Calculated properties

When an O atom (bonded to 3 In; 3.99 Å from the defect) at interstitial H (charge -1; as a hydroxyl; nearest metals Ga at 2.4 Å, Zn at 2.5 Å, In at 2.6 Å, Zn at 2.7 Å and Ga at 3.1 Å) in amorphous multicomponent oxide with In, Ga and Zn cations in a mole ratio of 2:1:1 is calculated with r2SCAN meta-GGA (remark: not checked against measurements; a learned potential made the glass; metals trap two of the electrons, and in HSE06 such forms are almost never as stable as charge +1; includes a lasting rearrangement of the glass; without the cell's charged background, about 0.2 eV higher per unit of positive charge; with the core hole its sign may differ), the initial-state O 1s binding energy relative to the average for oxygen in the defect-free film is -0.32 eV and the ΔEB(O 1s, initial state) with respect to the same site in the defect-free cell is 0.02 eV.